According to HSE06 ΔSCF on r2SCAN+rVV10 geometries, a surface Ge atom (bonded to 2 Ge, and to 2 O of the adsorbate; 0.6 Å below the adsorbate-free surface's top heavy atom; one of 2 alike) beside reacted O3 (split into O (on Ge) and O2 (on Ge)) on p(2×2) asymmetric-dimer reconstruction of clean Ge(100) (surface coverage 0.78 nm⁻²) (remark: a 3p hole stands in for the 3d one; other products may be lower) has a core-level Ge 3d5/2 binding energy (from the vacuum level of the adsorbate-free surface, calibrated to one measured line) of 34.68 eV and a core-level Ge 3d5/2 binding-energy shift (relative to the substrate's own line) of 0.85 eV.